{"compound": "(-111) surface of monoclinic HfO2, originally clean, then F-substituted (O replaced by 2 F, 3.1 per nm²)", "system": "recoil ejection of Hf from the surface, kick along the outward normal to the Hf atom, which has 4 Hf-O and 3 Hf-F bonds to the surface and lies 1.78 Å below the highest atom, 1.31 nm² cell at 0 K, one trajectory after a recoil of 23.71 eV, the departing fragment being the kicked atoms with any ligands that hung on them, less any that have broken away", "method": "r²SCAN molecular dynamics", "kinetic energy of the departing fragment along the surface normal at t = 10.21 fs [eV]": 21.78, "kinetic energy of the departing fragment along the surface normal at t = 21.79 fs [eV]": 17.82, "kinetic energy of the departing fragment along the surface normal at t = 34.71 fs [eV]": 13.87, "kinetic energy of the departing fragment along the surface normal at t = 46.87 fs [eV]": 10.54, "kinetic energy of the departing fragment along the surface normal at t = 63.83 fs [eV]": 6.64, "kinetic energy of the departing fragment along the surface normal at t = 85.08 fs [eV]": 3.47}